Calculated properties

We ran r2SCAN ΔSCF on a C-for-O substitution neighboring a Sc-for-Hf substitution in ordered Hf0.5Zr0.5O2 [Pc, #7] (polar orthorhombic phase, Hf and Zr in alternate (001) planes, charge +1, on the O site with 2 Hf at 2.04 to 2.13 Å and 1 Zr at 2.17 Å, atom: C with 2 O at 1.44 to 1.56 Å, 1 Zr at 2.17 Å, 1 Sc at 2.24 Å and 1 Hf at 2.37 Å, part of the defect) (remark: such values missed their lab check; the ground state's spin is unsure) and found that its C 1s XPS chemical shift vs. C on the O site (q = -2) is 5.24 eV, its initial-state C 1s binding-energy shift with respect to the C_O defect with charge -2 is 4.74 eV and its final-state relaxation contribution to the C 1s BE shift (reference: C on the O sublattice at charge -2) is 0.50 eV.